columnar-ordered Sc-substituted wurtzite AlN (Sc on 33.3% of cation sites, filled columns parallel to the c axis), zero stress, Al₃₂Sc₁₆N₄₈ supercell, homogeneous polarization switching via the layered hexagonal phase | DFT-LDA (remark: not checked against measurements) | switching barrier: 65.5 meV per formula unit | energy of the reversed state relative to the start, with the dopants left in place: 0.0 meV per formula unit
Pca2₁ ZrO₂ with 6.25% Sc on cation sites and 3.12% F on anion sites, stress-free, single Zr₃₀Sc₂O₆₂F₂ special quasirandom structure, lowest-barrier path found without constraints for polarization reversal in 32 formula units | r2SCAN meta-GGA (remark: not checked against measurements) | switching barrier: 49.7 meV per formula unit
Pca2₁ Hf₀.₅Zr₀.₅O₂ with 3.12% Ta on cation sites and 1.56% N on anion sites, 0 GPa, one Zr₁₆Hf₁₅TaO₆₃N quasirandom supercell, spatially uniform +P to −P switching, tetragonal pathway | DFT (PBEsol) (remark: not checked against measurements) | switching barrier: 58.5 meV per formula unit | energy of the reversed state relative to the start, with the dopants left in place: -0.3 meV per formula unit | spontaneous polarization (half the charge switched along c): 54.3 μC/cm²
Pca2₁ ZrO₂ with 6.25% Ti on the cation sites, uniform switching through the tetragonal structure, (111) film, ε_biax = -1%, one quasirandom Zr₃₀Ti₂O₆₄ cell | r²SCAN+rVV10 (remark: not checked against measurements) | switching barrier: 35.1 meV per formula unit | energy of the reversed state relative to the start, with the dopants left in place: 0.5 meV per formula unit | spontaneous polarization (half the charge switched along c): 55.7 μC/cm² | spontaneous polarization (normal to the film): 32.8 μC/cm²
polar orthorhombic (Pca21) Hf0.5Zr0.5O2 with Ga on 3.12% of the cation sites, Sc on 3.12% of the cation sites and compensating vacancies on 1.56% of the O sites, stress-free, one quasi-random Hf15Zr15GaScO63 cell, uniform polarization reversal through the tetragonal structure | HSE06 on r²SCAN+rVV10 geometries (remark: not checked against measurements) | switching barrier: 47.6 meV per formula unit
Pca2₁ Hf₀.₅Zr₀.₅O₂, (111) film, +1% biaxial strain, one Hf₁₆Zr₁₆O₆₄ SQS, lowest-barrier unconstrained switching path found, 32 f.u. | DFT-LDA (remark: not checked against measurements) | switching barrier: 54.5 meV per formula unit
polar orthorhombic (Pca21) HfO2 with Nb on 3.12% of the cation sites and N on 1.56% of the anion sites, stress-free, one quasi-random Hf31NbO63N cell, lowest unconstrained path found for polarization reversal in 32 formula units | r²SCAN+rVV10 (remark: not checked against measurements) | switching barrier: 60.2 meV per formula unit
polar Pca2₁ phase of ZrO₂ with 3.12 cat.% Ba and compensating vacancies on 1.56% of O sites, (111) film, +2% biaxial strain, one Zr₃₁BaO₆₃ SQS, lowest-barrier unconstrained switching path found, 32 f.u. | DFT-LDA (remark: not checked against measurements) | switching barrier: 30.2 meV per formula unit
w-AlN with mutually compensating cation and nitrogen vacancies (2.08% and 2.08% of the respective sublattices), Al₄₇N₄₇ cell at zero stress, most favorable ferroelectric switching path found without constraints in 48 formula units | DFT (PBEsol) (remark: not checked against measurements) | switching barrier: 74.0 meV per formula unit
Y-substituted wurtzite GaN (16.7% cation-site substitution), (0001) thin film, in-plane biaxial strain +1%, one Ga₄₀Y₈N₄₈ quasirandom supercell, homogeneous ferroelectric switching along the path through the planar h-BN-like configuration | HSE06 on r²SCAN+rVV10 geometries (remark: not checked against measurements) | switching barrier: 404.8 meV per formula unit
wurtzite AlN co-doped with Zn (12.5% of cation sites) and Si (12.5% of cation sites), stress-free, single Al₃₆Zn₆Si₆N₄₈ special quasirandom structure, lowest-barrier path found without constraints for polarization reversal in 48 formula units | DFT (PBEsol) (remark: not checked against measurements) | switching barrier: 81.2 meV per formula unit
polar Pca2₁ phase of Hf₀.₅Zr₀.₅O₂ with 3.12 cat.% Be and compensating vacancies on 1.56% of O sites, stress-free, single Zr₁₆Hf₁₅BeO₆₃ special quasirandom structure, lowest-barrier path found without constraints for polarization reversal in 32 formula units | HSE06 on r²SCAN+rVV10 geometries (remark: not checked against measurements) | switching barrier: 30.6 meV per formula unit
wurtzite AlN co-doped with Zn (6.25% of cation sites) and W (2.08% of cation sites), stress-free, single Al₄₄Zn₃WN₄₈ special quasirandom structure, collective polarization reversal through the hexagonal-BN-like intermediate | r2SCAN meta-GGA (remark: not checked against measurements) | switching barrier: 217.2 meV per formula unit | energy of the reversed state relative to the start, with the dopants left in place: -5.7 meV per formula unit | spontaneous polarization (half the charge switched along c): 133.0 μC/cm²
polar orthorhombic (Pca21) ZrO2 with Al on 12.5% of the cation sites and Nb on 12.5% of the cation sites, stress-free, one quasi-random Zr24Al4Nb4O64 cell, lowest unconstrained path found for polarization reversal in 32 formula units | DFT (PBEsol) (remark: not checked against measurements) | switching barrier: 7.2 meV per formula unit
polar Pca2₁ phase of HfO₂ with 3.12 cat.% Co and compensating vacancies on 1.56% of O sites, 0 GPa, one Hf₃₁CoO₆₃ quasirandom supercell, spatially uniform +P to −P switching, tetragonal pathway | HSE06 on r²SCAN+rVV10 geometries (remark: not checked against measurements) | switching barrier: 61.8 meV per formula unit
polar Pca2₁ phase of ZrO₂ with 6.25 cat.% Sc and compensating vacancies on 1.56% of O sites, uniform switching through the tetragonal structure, (111) film, ε_biax = -3%, one quasirandom Zr₃₀Sc₂O₆₃ cell | DFT (PBEsol) (remark: not checked against measurements) | switching barrier: 14.1 meV per formula unit | energy of the reversed state relative to the start, with the dopants left in place: -2.5 meV per formula unit | spontaneous polarization (half the charge switched along c): 53.2 μC/cm²
wurtzite GaN with Y on 33.3% of the cation sites, stress-free, one quasi-random Ga32Y16N48 cell, uniform polarization reversal through the layered hexagonal structure | r²SCAN+rVV10 (remark: not checked against measurements) | switching barrier: 250.4 meV per formula unit | energy of the reversed state relative to the start, with the dopants left in place: 0.1 meV per formula unit
polar o-ZrO₂ co-doped on the cation sublattice with Sc (6.25%) and Ta (6.25%), 0 GPa, one Zr₂₈Sc₂Ta₂O₆₄ quasirandom supercell, spatially uniform +P to −P switching, tetragonal pathway | r²SCAN+rVV10 (remark: not checked against measurements) | switching barrier: 45.7 meV per formula unit | energy of the reversed state relative to the start, with the dopants left in place: -0.9 meV per formula unit | spontaneous polarization (half the charge switched along c): 53.9 μC/cm²
La,Y-codoped polar orthorhombic (Pca2_1) Hf₀.₅Zr₀.₅O₂ with La on 3.12% and Y on 3.12% of the cation sites and compensating vacancies on 1.56% of the O sites, fully relaxed at zero stress, one Hf₁₅Zr₁₅LaYO₆₃ special quasirandom structure, uniform switching path that exchanges the polar and spacer layers | r²SCAN+rVV10 (remark: not checked against measurements; the band's highest image may be no saddle; another path to the same state is lower) | switching barrier: 97.4 meV per formula unit
Sc-substituted wurtzite GaN (29.2% cation-site substitution), stress-free, single Ga₃₄Sc₁₄N₄₈ special quasirandom structure, collective polarization reversal through the hexagonal-BN-like intermediate | r2SCAN meta-GGA (remark: not checked against measurements) | switching barrier: 246.2 meV per formula unit | energy of the reversed state relative to the start, with the dopants left in place: 1.2 meV per formula unit
Pca2₁ HfO₂, (001)-oriented layer strained biaxially by 0%, whole-crystal polarization flip where former spacer layers turn polar and former polar layers turn into spacers | RPA@r²SCAN on r²SCAN+rVV10 geometries (remark: not checked against measurements) | switching barrier: 88.4 meV per formula unit
Pca2₁ Hf₀.₅Zr₀.₅O₂ with 6.25% C on the cation sites, stress-free, single Hf₁₅Zr₁₅C₂O₆₄ special quasirandom structure, collective polarization reversal through the Pbcm intermediate with oxygen crossing the cation planes | DFT (PBEsol) (remark: not checked against measurements) | switching barrier: 209.3 meV per formula unit | energy of the reversed state relative to the start, with the dopants left in place: -1.4 meV per formula unit | spontaneous polarization (half the charge switched along c): 71.4 μC/cm²
wurtzite AlN co-doped with Mg (25% of cation sites) and Mo (8.33% of cation sites), stress-free, single Al₃₂Mg₁₂Mo₄N₄₈ special quasirandom structure, lowest-barrier path found without constraints for polarization reversal in 48 formula units | r2SCAN meta-GGA (remark: not checked against measurements; may be too low) | switching barrier: 75.4 meV per formula unit
polar o-HfO₂ co-doped on the cation sublattice with Lu (12.5%) and Nb (12.5%), stress-free, single Hf₂₄Lu₄Nb₄O₆₄ special quasirandom structure, lowest-barrier path found without constraints for polarization reversal in 32 formula units | r²SCAN+rVV10 (remark: not checked against measurements) | switching barrier: 48.7 meV per formula unit